compound & symmetry & system & method & remark & result \\
\hline
Ta$_9$Ir & C2/m & +2% strain along [010], no Poisson relaxation & r2SCAN meta-GGA & - & electronic DOS in a window of about ±0.2 eV centered on the Fermi energy 0.861 states/eV per atom; energy difference ΔE with respect to the unstrained lattice 6.599 meV atom⁻¹; uniaxial stress (tension positive) 5.939 GPa \\
MnCo$_4$Al$_5$ & P4/mmm & - & DFT-LDA & - & electronic DOS in a window of about ±0.2 eV centered on the Fermi energy 0.506 states/eV per atom; spin polarization near the Fermi level -17.46 %; highest spin moment of any atom 1.797 μB \\
Mn$_4$FeAl$_2$O & P-3m1 & - & DFT (PBEsol) & - & electronic DOS in a window of about ±0.2 eV centered on the Fermi energy 0.988 states/eV per atom; spin polarization near the Fermi level 13.82 %; highest spin moment of any atom 2.339 μB \\
WRhNi$_2$ & P4/mmm & - & DFT (PBEsol) & - & electronic DOS in a window of about ±0.2 eV centered on the Fermi energy 1.353 states/eV per atom; average band velocity magnitude at E$_F$ 2.150 10⁵ m/s; Voigt–Reuss–Hill shear modulus 91.35 GPa; Young's modulus (Voigt–Reuss–Hill average) 247.4 GPa; C$_{11}$ 411.7 GPa; C$_{12}$ 223.4 GPa \\
YCo & Cmcm & under uniaxial strain of -2% in the [100] direction & HSE06 hybrid DFT & - & electronic DOS in a window of about ±0.2 eV centered on the Fermi energy 0.464 states/eV per atom; average band velocity magnitude at E$_F$ 4.297 10⁵ m/s \\
Y$_4$SSe$_5$ & C2/m & in the Sc$_4$SSe$_5$ lattice & AM05 & - & electronic DOS in a window of about ±0.2 eV centered on the Fermi energy 0.174 states/eV per atom \\
Be2SnPbAs4 & I-4 & at 2 GPa & DFT (PBEsol) & - & electronic DOS in a window of about ±0.2 eV centered on the Fermi energy 0.030 states/eV per atom \\
MgVCo$_4$Ga$_2$ & P4/mmm & - & LAK & doubtful & electronic DOS in a window of about ±0.2 eV centered on the Fermi energy 0.638 states/eV per atom; spin polarization near the Fermi level 22.02 %; highest spin moment of any atom 0.785 μB \\
Ir$_7$Ga$_3$ & C2/m & - & r2SCAN meta-GGA & - & electronic DOS in a window of about ±0.2 eV centered on the Fermi energy 0.917 states/eV per atom \\
La$_4$O$_3$ & I4/mmm & (001) in-plane biaxial strain of -1% & MN15-L & - & electronic DOS in a window of about ±0.2 eV centered on the Fermi energy 0.598 states/eV per atom \\
CdZn2BiSb & P-3m1 & -1.5% biaxial strain in the (0001) plane & AM05 & - & electronic DOS in a window of about ±0.2 eV centered on the Fermi energy 0.348 states/eV per atom \\
Zr$_4$TiO$_5$ & C2/m & - & LAK & - & electronic DOS in a window of about ±0.2 eV centered on the Fermi energy 0.222 states/eV per atom \\
La2Pd2Au3 & C2/m & - & DFT-LDA & - & electronic DOS in a window of about ±0.2 eV centered on the Fermi energy 0.449 states/eV per atom \\
Hf$_2$TiGe & Cmcm & - & DFT (PBEsol) & - & electronic DOS in a window of about ±0.2 eV centered on the Fermi energy 0.759 states/eV per atom \\
TiFe$_4$Zn & F-43m & (110) in-plane biaxial strain of +1.6% & mBEEF & doubtful & electronic DOS in a window of about ±0.2 eV centered on the Fermi energy 0.671 states/eV per atom; spin polarization near the Fermi level -31.45 %; highest spin moment of any atom 2.072 μB \\
Mg$_2$NiAl & P6$_3$/mmc & under uniaxial strain of +1.5% in the [1-100] direction & AM05 & - & electronic DOS in a window of about ±0.2 eV centered on the Fermi energy 0.353 states/eV per atom \\
La2MnIr3P4 & P-4m2 & - & r2SCAN+SOC & - & electronic DOS in a window of about ±0.2 eV centered on the Fermi energy 0.433 states/eV per atom \\
HfNb$_2$WC$_3$ & R3m & at 6 gigapascals & vdW-DF & - & electronic DOS in a window of about ±0.2 eV centered on the Fermi energy 0.437 states/eV per atom \\
ZrNb$_2$Mn & P4/mmm & under uniaxial strain of +4.5% in the [110] direction & HSE06 hybrid DFT & - & electronic DOS in a window of about ±0.2 eV centered on the Fermi energy 0.627 states/eV per atom; average band velocity magnitude at E$_F$ 5.104 10⁵ m/s \\
Ba$_2$PtCuSb$_2$ & P-6m2 & (0001) in-plane biaxial strain of +3% & MN12-SX & - & electronic DOS in a window of about ±0.2 eV centered on the Fermi energy 0.407 states/eV per atom \\
HfZr$_2$N & Cmc2$_1$ & ε$_{biax}$ = -4.5% in the (010) plane, all other strains zero & DFT (PBEsol) & - & electronic DOS in a window of about ±0.2 eV centered on the Fermi energy 0.618 states/eV per atom; energy difference ΔE with respect to the unstrained lattice 80.83 meV atom⁻¹; mean in-plane normal stress in the tension-positive convention -18.05 GPa \\
Ir3Ag4Cu & P2/m & on the lattice of Co3Ag4Cu & r2SCAN meta-GGA & - & electronic DOS in a window of about ±0.2 eV centered on the Fermi energy 0.948 states/eV per atom \\
Ti$_2$SnSe$_6$ & P-31m & at 1 gigapascals & rev-vdW-DF2 & - & electronic DOS in a window of about ±0.2 eV centered on the Fermi energy 0.397 states/eV per atom \\
ZrAu$_4$ & I4/m & - & MS-B86bl & - & electronic DOS in a window of about ±0.2 eV centered on the Fermi energy 0.358 states/eV per atom \\